At the r2SCAN level, a Zn atom (bonded to 4 O; 3.29 Å from the defect) at an O vacancy holding two H (charge +2; as one H on metal and a hydroxyl; the missing O was bonded to 3 In and 1 Zn; nearest metals In at 2.0 Å, Zn at 2.1 Å, In at 2.3 Å, In at 2.7 Å and Ga at 3.1 Å) in amorphous In-Ga-Zn oxide (In:Ga:Zn = 4:2:3) (remark: not checked against measurements; a learned potential made the glass; without the cell's charged background, about 0.2 eV higher per unit of positive charge; with the core hole its sign may differ) shows an initial-state ΔBE(Zn 1s) vs. the Zn mean in the defect-free film of 0.07 eV and a defect-induced initial-state shift in the Zn 1s binding energy of the same atom of -0.22 eV.

At the rev-vdW-DF2//r²SCAN+rVV10 level, MgCp2 adsorbed on amorphous SiO2 with 4.1 OH per nm² (coverage 0.69 per nm², intact) (remark: the same calculation in r2SCAN+rVV10 missed its lab check; partly dissociated, with a bond stretched by over 18%; one small patch, and a learned potential made the glass; the surface is metastable, as it has a lower form) shows an adsorption energy, negative when adsorption is favourable of -0.83 eV.

At the r²SCAN + T-matrix and Boltzmann transport level, P at an interstitial site (P_i) in cubic MgO (Fm-3m) (charge +3, no free-carrier scattering, 1e20 defects/cm³) (remark: this method missed its lab check on dopants that give free carriers; the defect's scattering is probably a little low) shows a drop in κ_lat at T = 300 K of 43 % and a 300 K thermal resistivity rise due to defects of 14 m K/kW.

At the HSE06-D3(BJ)//r²SCAN+rVV10 level, the reaction Ru(dmpd)2 → C14H21Ru* + H* (by C-H scission; Ru(dmpd)2 = bis(2,4-dimethylpentadienyl)ruthenium) on a-WO3 surface (4.1 OH nm⁻²) representing the native oxide of tungsten (1.46 nm² cell) (remark: r2SCAN+rVV10 missed its lab check on barriers; a higher saddle may lie on the way; an unconfirmed saddle; one patch of a glass that a learned potential made) shows a surface reaction barrier starting from the adsorbed state of 2.02 eV.

According to r²SCAN+rVV10 on rescaled r²SCAN geometries, the V_Al–Cl complex in cubic AlNi3 (Pm-3m) (Cl next to 12 Ni, including the vacancy's formation, Cl taken from Cl2 gas, removed Al referred to the pure element) (remark: not checked against measurements; run without spin, though r2SCAN would give the crystal moments) has a solution energy E_sol excluding zero-point energy of 4.01 eV and a zero-point-corrected dissolution energy (zero-point term from r²SCAN) of 4.02 eV.

At the ωB97M-V//ωB97X-D3(BJ) level, the SnFBr2 + Br⁻ channel of DEA to gaseous SnFBr3 (remark: not checked against measurements) shows a minimum energy thermochemically required for the reaction at 0 K of -0.32 eV.

According to dielectric-dependent range-separated hybrid r²SCAN, the in-layer W interstitial in free-standing 2H Janus WSSe monolayer (remark: the same atoms are lower as another defect; such values missed their lab check) has a (+/0) charge transition level above the VBM of 0.44 eV, a (+/0) charge transition level below the CBM of 2.32 eV and a CTL (+1/0) w.r.t. vacuum of -5.68 eV.

At the rev-vdW-DF2//r²SCAN+rVV10 level, the etch reaction LaCl3(s) + HI(g) → LaCl2I(g) + HCl(g) of bulk LaCl3 (P63/m) (remark: only r2SCAN+rVV10 has a lab check's verdict) shows a total reaction energy per atom removed of 3.24 eV.

At the transition-state theory on optB88-vdW//r²SCAN+rVV10 level, bis(cyclopentadienyl)dimethylhafnium adsorbed on a full inhibitor layer of (dimethylamino)trimethylsilane (bound by SiMe3(NMe2) + H* → SiC3H9* + C2H7N; 2.5 per nm²) on OH-terminated amorphous HfO2 (6.7 OH nm⁻²) (1.19 nm² cell, gas at 10 Pa) (remark: not checked against measurements; one patch of a glass that a learned potential made; with estimated vibrations) shows a lg θeq for molecular adsorption at 250 °C, with no reactions considered of -5.0.

At the r2SCAN level, hydrogen interstitial (H_i) in low-density amorphous InGaZnO4, density 5.24 g/cc (charge +1, as a hydroxyl whose O is bonded to Ga at 1.86 Å, Zn at 1.92 Å, with the next O 2.01 Å from H) (remark: a learned potential made the glass; this method's wavenumbers just missed their lab check) shows an O-H stretching mode frequency (harmonic) of 3422 cm⁻¹, a R_O-H of 0.982 Å and a net Bader charge of H of 0.62 e.

According to r2SCAN, the 105 O atoms in non-crystalline In–Ga–Zn oxide with [In]:[Ga]:[Zn] = 10:1:1 (defect-free, quenched sample 3) (remark: not checked against measurements; a learned potential made the glass) has an initial-state ΔBE(O 1s), avg. of the 5 atoms bonded to 2 In + 1 Ga vs. avg. of all O of -0.09 eV, an initial-state ΔBE(O 1s), avg. of the 3 atoms bonded to 2 In + 1 Zn vs. avg. of all O of -0.20 eV, an initial-state contribution to the oxygen 1s binding-energy shift, averaged over the 20 atoms bonded to 3 In and referenced to the average of all oxygen atoms of -0.17 eV, an initial-state ΔBE(O 1s), avg. of the 18 atoms bonded to 3 In + 1 Ga vs. avg. of all O of 0.05 eV, an initial-state ΔBE(O 1s), avg. of the 18 atoms bonded to 3 In + 1 Zn vs. avg. of all O of 0.04 eV and an initial-state contribution to the oxygen 1s binding-energy shift, averaged over the 34 atoms bonded to 4 In and referenced to the average of all oxygen atoms of 0.10 eV.

At the r2SCAN level, N on O's site in rutile TiO2 (P42/mnm) (remark: this charge state isn't settled) shows a m_loc(N), q = +4, PAW-sphere projection of 0.46 μ_B.

According to PBEsol ΔSCF on r²SCAN+rVV10 geometries, a Co atom (bonded to 3 C and N, and to Si of the surface) of intact adsorbed Co(CO)3(NO) on clean Si-Co-Si trilayer-terminated CoSi2(111) (coverage 0.91 per nm²) (remark: its lab check passed, but had no case like this; its calibration, in a metal, may not carry over; at best metastable, as a reacted form is lower; less sure for a transition metal in a compound) has a binding energy of the Co 2p3/2 photoemission line (zero at the Fermi level, calibrated using one measured line) of 779.84 eV.

At the RPBE//r²SCAN+rVV10 level, the reaction AlMe2(OiPr) → AlMe(OiPr)* + Me* (AlMe2(OiPr) = isopropoxodimethylaluminium) on clean (111) facet of Cu (0.88 nm² cell) (remark: r2SCAN+rVV10 missed its lab check on barriers) shows a surface reaction barrier starting from the adsorbed state of 0.47 eV and a saddle-point energy relative to the isolated reactants of 0.84 eV.

At the ωB97M-V//ωB97X-D3(BJ) level, the gas-phase dissociation WO(OH)2⁺ → W(OH)2 + O⁺ (remark: not checked against measurements; a ground state's spin is unsure) shows a dissociation energy at 0 K of 13.20 eV.

According to ωB97M-V/SMD//B3LYP-D4 with 12 explicit outer waters, aqueous [Ge(C6H4O2)2(H2O)2] (octahedral, singlet, ligand bound by 4 phenolic O; ligand, in any protonation state: catecholate) has a net IAO charge on the outer-sphere waters of 0.20 e.

According to scalar-relativistic r²SCAN, an isolated neutral Al–Ir atom pair (lowest electronic state found, spin-unrestricted) has an excess of α over β electrons at an interatomic distance of 0.6 Å of 2, an excess of α over β electrons at an interatomic distance of 0.7 Å of 2, an excess of α over β electrons at an interatomic distance of 0.8 Å of 2, an excess of α over β electrons at an interatomic distance of 0.9 Å of 2, an excess of α over β electrons at an interatomic distance of 1 Å of 0.00 and an excess of α over β electrons at an interatomic distance of 1.1 Å of 0.00.

According to PBEsol + Boltzmann transport, V2AlC MAX phase (P63/mmc) (remark: the same calculation in r2SCAN missed its lab check) has a phonon-limited electron mean free path at 295 K along the a axis, calculated as ρλ divided by the phonon-limited resistivity of 7.70 nm, an electron mean free path in the c direction at 295 K, as the ρλ product over the electron-phonon resistivity of 6.27 nm, a current-weighted electron MFP along a at 295 K of 8.81 nm and a current-weighted electron MFP along c at 295 K of 7.08 nm.

At the transition-state theory on ωB97M-V//r²SCAN+rVV10 level, the reaction C3H7O* + H2 → iPrOH + H* at a full inhibitor layer of isopropanol (bound by iPrOH + OH* → C3H7O* + H2O; 3.6 per nm²) on OH-terminated amorphous Al2O3 (7.2 OH nm⁻²) (1.11 nm² cell, gas at 10 Pa) (remark: r2SCAN+rVV10 missed its lab check on layers' densities and losses; one patch of a glass that a learned potential made; the slab has a lower form) shows an Arrhenius Ea of the reaction from the adsorbed state at 250 °C of 1.83 eV, a log k (base 10, k in s⁻¹) for the surface reaction from the adsorbed state at 250 °C of -5.9, a log10 of the back-reaction rate constant in s⁻¹ at 250 °C of 12.3, an Ea,des of the gaseous product at 250 °C (Arrhenius) of 0.83 eV, a lg(k_des/s⁻¹) for gaseous product desorption, T = 250 °C of 10.1 and a log10 of the reaction probability per impingement at T = 250 °C of -21.6.

According to r²SCAN on r²SCAN+rVV10 geometries, a C atom (bonded to H, 2 C and Fe; one of 10 alike) of gaseous bis(cyclopentadienyl)iron (FeCp2) (isolated molecule) has a ground-state Bader charge of C of -0.18 e and a final-state Bader charge of C, including the core-hole charge of -1.24 e.

According to LAK, Ti on Hf's site in a stack of amorphous HfO2 and amorphous SiO2 between TiN(001) electrodes with 1.7 more O per nm² (2.1 Å from the electrode's outer plane at interface 1 (with the amorphous HfO2), at a site bonded to 1 N + 6 O, 8.6×10¹³ per cm²) (remark: one site in one model) has an electron transfer to the electrode from the defect (QTAIM/Bader), number of electrons of -0.21 and a charge state of the Ti atom by Bader charge partitioning of 2.19 e.

According to LAK on r²SCAN geometries, a Ga atom (neighbours O at 1.84, 1.85, 1.85 and 1.90 Å; nearest metal Ga at 2.82 Å; 2.01 Å from the defect) at an O vacancy (charge +2; the missing O was bonded to 3 Ga; nearest metals Ga at 2.0 Å, Ga at 2.1 Å, Ga at 2.7 Å, Ga at 3.0 Å and Ga at 3.0 Å) in Ga2O3 (amorphous) (remark: such values missed their lab check; a learned potential made the glass) has a nuclear quadrupole coupling constant C_Q of ⁷¹Ga of 31.3 MHz and an asymmetry parameter of the nuclear quadrupole interaction of 0.61.

According to ωB97M-V without VV10//ωB97X-D3(BJ), gaseous Mg(SiH3)2 (name: bis(silyl)magnesium) (remark: not checked against measurements) has an average static electronic dipole polarizability of 15.6 Å3.

At the ωB97X-D3(BJ) level, an intermediate of the gas-phase ligand exchange AlCl3 + Al(N(CH3)2)3 → Al(N(CH3)2)Cl2 + Al(N(CH3)2)2Cl (singlet, with both the old and the new bonds) shows an Al-Cl bond length (bond that breaks during the reaction) of 2.24 Å, a Mayer bond index of the Al-Cl bond that the reaction cleaves of 0.76, an Al-N bond length (bond that breaks during the reaction) of 1.97 Å, a Mayer bond index of the Al-N bond that the reaction cleaves of 0.65, an Al–N distance (bond formed in the reaction) of 1.90 Å and a Mayer bond order of the Al–N bond formed in the reaction of 0.77.

At the B2GP-PLYP-D3(BJ)//ωB97X-D3(BJ) level, gaseous CHF2CN (name: difluoroacetonitrile) shows an IP_vert of 13.83 eV and an adiabatic ionization potential of 13.30 eV.

According to HISS, an O vacancy with added H and F near the interface of amorphous HfO2 on amorphous In2O3 (0.6 Å into the amorphous In2O3 from interface 1) (remark: one site in one model; shallow levels aren't counted; its depth differs with its charge) has a charge state stable throughout the band gap of amorphous In2O3 of 2 e.

According to LAK + Boltzmann transport with a constant mean free path, cubic Bi4Pt3La3 (I-43d) (r2SCAN structure) (remark: the same calculation in r2SCAN missed its lab check; without dispersion, so weakly bound layers or chains may lie too far apart) has a Hall carrier density at 295 K from the absolute value of the average Hall coefficient of 2.15 ×10²² cm⁻³ and a ratio of Hall mobility to mean free path (in nm) at 295 K of 0.721 cm²/Vs.

At the transition-state theory on optB88-vdW//r²SCAN+rVV10 level, the reaction RuCp2 → C10H9Ru* + H* (by C-H scission, with the H going to the surface's N; RuCp2 = bis(cyclopentadienyl)ruthenium) at a full inhibitor layer of ethanol (bound by EtOH → C2H5O* + ½ H2; 6.7 per nm²) on bare TiN(100) (1.78 nm² cell, gas at 10 Pa) (remark: not checked against measurements; from a constrained structure, not a true saddle; with estimated vibrations) shows a log k (base 10, k in s⁻¹) for the surface reaction from the adsorbed state at 250 °C of -28.9.

According to r²SCAN+rVV10, polar Pca2₁ ZrO2 with cation-site fractions of 12.5% Y and 12.5% Nb (stress-free, one quasi-random Zr24Y4Nb4O64 cell, single domain, axis 1 the long one and 3 along the polarization as counted from fluorite) (remark: not checked against measurements) has a 33 component of the piezoelectric strain tensor d of -3.6 pm/V, a 31 component of the piezoelectric strain tensor d of -5.1 pm/V, a 32 component of the piezoelectric strain tensor d of -3.3 pm/V, a 15 component of the piezoelectric strain tensor d of -4.1 pm/V, a 24 component of the piezoelectric strain tensor d of 10.3 pm/V and a d33,f (clamped film, along c) of -5.99 pm/V.

At the RPBE//r²SCAN+rVV10 level, initially bare Al(111), after adsorbing 3.6 H per nm² (0.83 nm² cell) (remark: r2SCAN+rVV10 missed its lab check on level shifts) shows a surface work function of 4.20 eV and a work function shift with respect to the unmodified surface of 0.18 eV.

According to r²SCAN-D4//ωB97X-D3(BJ), the gas-phase dissociative ionization e⁻ + tBuBr → tBu + Br⁺ + 2 e⁻ (parent molecule: tert-butyl bromide) has a minimum energy thermochemically required for the reaction at 0 K of 14.58 eV.

According to rev-vdW-DF2, the reaction Ru(cyclo[C(C(CH3)2)CHCHC(CH3)CHCH])* → Ru* + cyclo[C(C(CH3)2)CHCHC(CH3)CHCH]* on Ru(0001) (remark: this method missed its lab check; the barrier may be too low, as DFT didn't follow the whole path) has an energy barrier for the surface reaction from the adsorbed initial state of 0.39 eV.